First-principles data

| compound | space group | case | theory | remark | result |
|---|---|---|---|---|---|
| CH3CHC(O)CHCHCCH adsorbed on Mo(110) | - | - | rev-vdW-DF2 | this method missed its lab check | formation energy relative to CH4(g), H2O(g) and H2(g) 4.21 eV |
| HfCl4 over fluorinated β-Ga2O3(010) bearing F at 2.9 nm⁻² in terminal and 8.7 nm⁻² in bridging sites | - | coverage 0.73 per nm², reacted: split into HfCl3 (on F and Ga) and Cl (on Ga), 1 Hf-Cl bond opened | r²SCAN+rVV10 | not checked against measurements; the surface is metastable, as it has a lower form; other products may be lower | adsorption energy of the reacted state relative to the gas-phase molecule (negative if exothermic) -2.49 eV |
| low quartz (silicon dioxide) | - | nitrogen replacing oxygen next to boron replacing silicon, charge +1, C1 symmetry, local vibrational mode: the 3rd highest of 3, shared by the defect's N and B, in a phonon gap | r2SCAN meta-GGA | its lab check passed, but had no case like this | isotopic shift Δν in the harmonic approximation (¹⁰B relative to ¹¹B at the B atom of the defect) 14.1 cm^-1; Δω_harm (¹⁴N → ¹⁵N at the defect N) -13.1 cm^-1 |
| diamond cubic silicon | Fd-3m | calcium interstitial defect, in the q = +2 charge state | r2SCAN meta-GGA | such values missed their lab check; one k-point can split like atoms by about 0.3 eV; the frozen core may make Si's shifts 10 to 20% too large | Si 2p ΔBE (initial state, defective minus perfect crystal, 4-atom average at 2.6 Å from the defect center) 1.08 eV; Si 2p ΔBE (initial state, defective minus perfect crystal, 6-atom average at 2.8 Å from the defect center) 0.86 eV; Si 2p ΔBE (initial state, defective minus perfect crystal, 5-atom average at 4.6 Å from the defect center) 0.51 eV |
| Zn-site-doped ZnO (P63mc, [Sc]/([Sc]+[Zn]) = 6.25%, N_Sc = 2.6×10²¹ cm⁻³) | - | non-SOC calculation, ordered array of neutral impurities, host at its undoped r2SCAN lattice constants | HSE06 on r²SCAN geometries | this method missed its lab check | Fermi level relative to the valence band maximum 4.118 eV; energy upshift ΔE of the fundamental absorption edge 1.842 eV; m*_opt (electrons) 0.537 m_e; bare free-carrier plasmon energy 2.61 eV |
| benzotriazole adsorbed on bare Ir(111) | - | coverage 0.98 per nm², intact | r²SCAN+rVV10 | this method missed its lab check | adsorption energy E_ads (negative = exothermic) -2.33 eV |
| gaseous Ta(NtBu)Cl3 | - | name: (tert-butylimido)trichlorotantalum | B2GP-PLYP-D3(BJ)//ωB97X-D3(BJ) | not checked against measurements | ionization energy without geometry relaxation 9.81 eV; adiabatic ionisation energy 9.27 eV; vertical electron affinity (VEA) 0.55 eV; EA (adiabatic) 1.00 eV; negative-ion vertical detachment energy 1.55 eV |
| Nb_Zr in free-standing monolayer 1T-ZrS2 | - | - | rev-vdW-DF2 | such values missed their lab check | (+/0) charge transition level above the VBM 0.75 eV; (+/0) charge transition level below the CBM 0.39 eV; position of the +1/0 defect transition level relative to E_vac -5.85 eV; (0/−) charge transition level above the VBM 1.17 eV; (0/−) charge transition level below the CBM -0.03 eV; position of the 0/-1 defect transition level relative to E_vac -5.42 eV |
| sulfur atom adsorbed on the (111) surface of rhodium | - | S at its most stable site, 1.8 atoms/nm² | BEEF-vdW on rescaled rev-vdW-DF2 geometries | the same calculation in rev-vdW-DF2 missed its lab check on pure metals | energy of adsorption per S atom from H2S gas with release of H2 gas (negative for an exothermic process) -2.14 eV |
| Si2Cl6 on β-Si3N4(0001) with surface coverages of 6.0 NH2/nm² and 6.0 NH/nm² | - | non-dissociative adsorption, θ = 0.67 nm⁻² | ωB97M-V//r²SCAN+rVV10 | not checked against measurements | adsorption energy E_ads (negative = exothermic) -0.82 eV |
| dissociation of Ta(NH2)Cl2* into Ta(NH)Cl2* and H* on N-terminated ε-TaN(10-11) | - | - | r²SCAN+rVV10//rev-vdW-DF2 | the same calculation in rev-vdW-DF2 missed its lab check | transition-state energy relative to the adsorbed reactant 1.05 eV |
| interstitial Cl in amorphous In-Ga-Zn oxide (In:Ga:Zn = 1:4:1) | - | at a site where it rests at charge -1 as a chloride ion, with Cl bonded to Zn at 2.46 Å, In at 2.79 Å, In at 2.89 Å, Fermi level at the conduction band minimum, against ½Cl2 | HSE06 (relaxed in HSE06) | a learned potential made the glass; not checked against measurements; one site in one model; includes a lasting rearrangement of the glass | E^f (q = -1) -0.54 eV |
| bixbyite indium(III) oxide | - | nitrogen interstitial defect, charge 0, spin 1/2, about C1 symmetry, nucleus: In with 6 O at 2.07 to 2.30 Å, 2.99 Å from the atom with the most spin | HSE06 hybrid DFT | the isotropic part lacks core polarization | A(¹¹⁵In) principal value (smallest in magnitude) -46.9 MHz; ¹¹⁵In A-tensor principal component (middle in magnitude) -48.9 MHz; ¹¹⁵In hyperfine A-tensor eigenvalue with the largest absolute value -50.6 MHz |
| Ru(0001) (clean surface) | - | reaction Ru(dmbd)(CO)3 → Ru(dmbd)(CO)2* + CO* (Ru(dmbd)(CO)3 = tricarbonyl(2,3-dimethylbutadiene)ruthenium), 1.01 nm² of surface per supercell | rev-vdW-DF2//r²SCAN+rVV10 | not checked against measurements | E(adsorbed products) − E(separated reactants), with the surface annealed -3.95 eV |
| one Nb atom on free-standing monolayer 1H-WSe2 with two Se vacancies, one in each face and as close as they can be | - | where it lands, in a periodic sheet of 79 atoms | HSE06+rVV10 on r²SCAN+rVV10 geometries | - | HOMO energy referenced to vacuum at the atom-bearing face -4.71 eV; LUMO energy relative to the vacuum level on the atom's side -3.84 eV |
| HfO2 on Si(001) with an interfacial SiO2 layer | - | Si atom (bonded to 4 O at 1.60 to 1.64 Å; 2.9 Å into the amorphous SiO2 from the Si/SiO2 interface at the channel's upper face) in a stack | HSE06 hybrid DFT | one small model of the interface | ground-state Si partial charge from intrinsic atomic orbitals 1.82 e |
| amorphous Si52N56H16 (a model of Si-rich SiN:H at 13 at.% H concentration) | - | reaction Si-Si + H2O → Si-OH + H-Si of one molecule with one Si-Si bond, at one 2.37 Å bond picked for a low product, with the attacked Si bonded to 3 N and 1 Si, and the leaving Si to 3 N and 1 Si at angles of 98°, 98° and 117° to the bond, in the product | r²SCAN+rVV10 | the glass is a bond-switching model | distance between the attacked and leaving Si atoms 4.25 Å; r(Si_attacked–O_molecule) 1.64 Å; distance d(O–H) between the molecule's O and the H being transferred 5.67 Å; internuclear distance r from the migrating H to the leaving-group Si 1.47 Å |
| Bi interstitial in a-Si3N4 | - | total charge +1, sample mean over the set of cells | r2SCAN meta-GGA | a learned potential made the glass | Q_Bader(Bi) at the saddle point of the migration path 1.06 e; total magnetic moment at the transition state of migration 0 Bohr magnetons; nearest-neighbor distance of Bi at the transition state of migration 2.14 Å; distortion energy of the amorphous matrix at the saddle point for migration 7.08 eV |
| gas-phase reaction ScCl2(NCO) → ScCl2 + NCO | - | - | PBE0-D3(BJ) | not checked against measurements | DH_298 (bond dissociation enthalpy) 495.3 kJ/mol; reaction entropy change at 298 K, 1 bar 157 J/(mol K) |
| F interstitial in 3:2:1 (In:Ga:Zn) amorphous In-Ga-Zn oxide | - | site of a twofold-coordinated fluoride anion at charge -1, F–In distances of 2.17 and 2.17 Å, Fermi energy at the conduction band edge, with respect to ½F2 | HISS | a learned potential made the glass; not checked against measurements; one site in one model | E^f (q = -1) -4.04 eV |
| O + Ti system (two neutral atoms in free space) | - | lowest state found, φ defined by V(r) = (Z_1Z_2e²/4πε_0r)φ(r) | scalar-relativistic r²SCAN | not checked against measurements; r2SCAN's free Ti atom has a configuration that isn't the lowest in CCSD(T) | Coulomb screening function at an internuclear distance of 0.7 Å 0.0335; Coulomb screening function at an internuclear distance of 0.8 Å 0.0205; Coulomb screening function at an internuclear distance of 0.9 Å 0.0123; Coulomb screening function at an internuclear distance of 1 Å 0.00693; Coulomb screening function at an internuclear distance of 1.1 Å 0.00311; Coulomb screening function at an internuclear distance of 1.2 Å 0.000277 |
| Al(acac)(CH3CH(CH2)CH3)2 on the mixed Al/Co termination of CoAl(110) | - | acac: acetylacetonate | r²SCAN+rVV10//rev-vdW-DF2 | the same calculation in rev-vdW-DF2 missed its lab check; the slab's lower magnetic state isn't used | E_ads (negative if bound) -2.36 eV; ΔE_form (ref. Al(s), CH4(g), H2O(g), H2(g)) 7.41 eV |
| amorphous In-Ga-Zn oxide (In:Ga:Zn = 5:1:3) | - | In atom (neighbours O at 2.11, 2.12, 2.12, 2.14 and 2.15 Å; nearest metal Ga at 3.04 Å; 4.42 Å from the defect) at an O vacancy (charge +1; the missing O was bonded to 3 In and 1 Zn; nearest metals Zn at 1.9 Å, In at 2.1 Å, In at 2.2 Å, In at 2.8 Å and Zn at 3.0 Å) | HSE06 on r²SCAN geometries | a learned potential made the glass; it may ionize in a larger cell; this form is never the stable one in HSE06 | s-like net spin within the atom's PAW radius 0.007 electrons; spin-up minus spin-down p occupancy of the atom's PAW sphere 0.004 electrons; d-orbital spin population in the atom's PAW sphere 0.001 electrons |
| HfO2, polar orthorhombic Pca21 structure, O sublattice 1.56% vacant with no charge compensation | - | no applied stress or strain, modeled with a Hf32O63 cell | r²SCAN+rVV10 | - | average transverse effective charge Z*T of Hf 5.17 e; average transverse effective charge Z*T of O -2.63 e |